Simulation summary

Within r²SCAN, MnTi2PbO6 (space group R3) (remark: doubtful) is found to have a m_h* (harmonic average over directions) of 3.903 m_0. Hf3ZrSe8 (space group C2/m) (+2% biaxial strain in the (100) plane, other dimensions held) was studied in GGA-PBE, where its m_h* (harmonic average over directions) equals 0.563 m_0. Within PBE+D3, SnGe9 (tin germanide) (space group Imm2) (at p = 6 GPa) is found to have an average DOS within approximately ±0.2 eV of the Fermi level of 0.016 states/eV per atom. Within GGA-PBEsol, hcp Ag is found to have an out-of-plane (c-axis) ρλ product of 8.721 10⁻¹⁶ Ω m². Within HSE06@PBE, CdSnO2 (cadmium tin oxide) (space group P4mm) is found to have a calculated minimum direct band gap of 1.438 eV. Within GGA-PBEsol, MoRu9 (space group P-6m2) (-1% biaxial strain in the (0001) plane) (remark: doubtful) is found to have an energy relative to the unstrained structure of 6.234 meV/atom. Within GGA-PBE, Pb2ZrSnO6 (lead zirconium tin oxide) (space group Pmm2) (under biaxial strain of +1% in the (001) plane) is found to have a calculated E_g of 2.2 eV. intermetallic FePtNi6 (space group Pmm2) (under biaxial strain of +2% in the (010) plane) was studied in GGA-PBE, where its total magnetic moment per atom equals 0.9 μB/atom.